When the (11-20) surface of Ga2Al2C3 in R-3m (6.7 Å film) is calculated with PBE+D3(BJ), the calculated smallest valence-to-conduction band gap at the same k-point is 1.188 eV.

When KHS (potassium bisulfide) in P2_1/m is calculated with DFT-HSE06, the calculated smallest valence-to-conduction band gap at the same k-point is 4.571 eV.